First-principles data

Calculations on gaseous FeCl (name: iron monochloride) with binary-encounter-Bethe (BEB) theory on G0W0 levels//ωB97X-D3(BJ) (remark: not checked against measurements; a ground state's spin is unsure) yield a total electron-impact ionization cross section at 70 eV of 7.49 Å², a total electron-impact ionization cross section at 100 eV of 7.26 Å², a total electron-impact ionization cross section at 200 eV of 5.90 Å², a total electron-impact ionization cross section at 500 eV of 3.64 Å² and a total electron-impact ionization cross section at 1000 eV of 2.27 Å².
Calculations on gaseous SeBr(NH2) (name: amidobromoselenium) with binary-encounter-Bethe (BEB) theory on G0W0 levels//ωB97X-D3(BJ) (remark: not checked against measurements) yield a total electron-impact ionization cross section at 70 eV of 11.5 Å², a total electron-impact ionization cross section at 100 eV of 10.8 Å², a total electron-impact ionization cross section at 200 eV of 8.16 Å², a total electron-impact ionization cross section at 500 eV of 4.60 Å² and a total electron-impact ionization cross section at 1000 eV of 2.74 Å².
With binary-encounter-Bethe (BEB) theory on G0W0 levels//ωB97X-D3(BJ), we obtain for gaseous BEtCl (name: chloro(ethyl)boron) (remark: not checked against measurements) a total electron-impact ionization cross section at 70 eV of 11.4 Å², a total electron-impact ionization cross section at 100 eV of 10.9 Å², a total electron-impact ionization cross section at 200 eV of 8.47 Å², a total electron-impact ionization cross section at 500 eV of 4.87 Å² and a total electron-impact ionization cross section at 1000 eV of 2.93 Å².
With binary-encounter-Bethe (BEB) theory on G0W0 levels//ωB97X-D3(BJ), we obtain for gaseous Pt(CO)2(SMe2) (name: dicarbonyl(dimethyl sulfide)platinum) (remark: not checked against measurements) a total electron-impact ionization cross section at 70 eV of 23.9 Å², a total electron-impact ionization cross section at 100 eV of 23.3 Å², a total electron-impact ionization cross section at 200 eV of 18.8 Å², a total electron-impact ionization cross section at 500 eV of 11.2 Å² and a total electron-impact ionization cross section at 1000 eV of 6.81 Å².
Calculations on gaseous TeHEt (name: ethylhydridotellurium) with binary-encounter-Bethe (BEB) theory on G0W0 levels//ωB97X-D3(BJ) (remark: not checked against measurements) yield a total electron-impact ionization cross section at 70 eV of 12.2 Å², a total electron-impact ionization cross section at 100 eV of 11.3 Å², a total electron-impact ionization cross section at 200 eV of 8.45 Å², a total electron-impact ionization cross section at 500 eV of 4.73 Å² and a total electron-impact ionization cross section at 1000 eV of 2.81 Å².
Calculations on gaseous WOBr (name: bromooxotungsten) with binary-encounter-Bethe (BEB) theory on G0W0 levels//ωB97X-D3(BJ) (remark: not checked against measurements) yield a total electron-impact ionization cross section at 70 eV of 11.0 Å², a total electron-impact ionization cross section at 100 eV of 10.6 Å², a total electron-impact ionization cross section at 200 eV of 8.31 Å², a total electron-impact ionization cross section at 500 eV of 4.87 Å² and a total electron-impact ionization cross section at 1000 eV of 2.95 Å².
Calculations on gaseous InMe2(OH) (name: hydroxodimethylindium) with binary-encounter-Bethe (BEB) theory on G0W0 levels//ωB97X-D3(BJ) (remark: not checked against measurements) yield a total electron-impact ionization cross section at 70 eV of 13.0 Å², a total electron-impact ionization cross section at 100 eV of 12.9 Å², a total electron-impact ionization cross section at 200 eV of 10.6 Å², a total electron-impact ionization cross section at 500 eV of 6.43 Å² and a total electron-impact ionization cross section at 1000 eV of 3.97 Å².
Calculations on gaseous BeI (name: beryllium monoiodide) with binary-encounter-Bethe (BEB) theory on G0W0 levels//ωB97X-D3(BJ) (remark: not checked against measurements) yield a total electron-impact ionization cross section at 70 eV of 7.63 Å², a total electron-impact ionization cross section at 100 eV of 6.86 Å², a total electron-impact ionization cross section at 200 eV of 4.87 Å², a total electron-impact ionization cross section at 500 eV of 2.63 Å² and a total electron-impact ionization cross section at 1000 eV of 1.55 Å².
With binary-encounter-Bethe (BEB) theory on Hartree-Fock orbitals with an ωB97M-V threshold, we obtain for gaseous MgCp(SiH3) (name: (cyclopentadienyl)(silyl)magnesium) (remark: not checked against measurements) a total electron-impact ionization cross section at 70 eV of 17.9 Å², a total electron-impact ionization cross section at 100 eV of 16.9 Å², a total electron-impact ionization cross section at 200 eV of 12.9 Å², a total electron-impact ionization cross section at 500 eV of 7.31 Å² and a total electron-impact ionization cross section at 1000 eV of 4.37 Å².
Calculations on gaseous TeH(vinyl) (name: hydrido(vinyl)tellurium) with binary-encounter-Bethe (BEB) theory on G0W0 levels//ωB97X-D3(BJ) (remark: not checked against measurements) yield a total electron-impact ionization cross section at 70 eV of 11.2 Å², a total electron-impact ionization cross section at 100 eV of 10.4 Å², a total electron-impact ionization cross section at 200 eV of 7.75 Å², a total electron-impact ionization cross section at 500 eV of 4.33 Å² and a total electron-impact ionization cross section at 1000 eV of 2.58 Å².
With binary-encounter-Bethe (BEB) theory on G0W0 levels//ωB97X-D3(BJ), we obtain for gaseous HNiPr2 (name: diisopropylamine) (remark: not checked against measurements) a total electron-impact ionization cross section at 70 eV of 20.4 Å², a total electron-impact ionization cross section at 100 eV of 19.8 Å², a total electron-impact ionization cross section at 200 eV of 15.6 Å², a total electron-impact ionization cross section at 500 eV of 9.11 Å² and a total electron-impact ionization cross section at 1000 eV of 5.50 Å².
With binary-encounter-Bethe (BEB) theory on G0W0 levels//ωB97X-D3(BJ), we obtain for gaseous BiI3 (name: bismuth triiodide) (remark: not checked against measurements) a total electron-impact ionization cross section at 70 eV of 21.4 Å², a total electron-impact ionization cross section at 100 eV of 19.3 Å², a total electron-impact ionization cross section at 200 eV of 13.7 Å², a total electron-impact ionization cross section at 500 eV of 7.36 Å² and a total electron-impact ionization cross section at 1000 eV of 4.30 Å².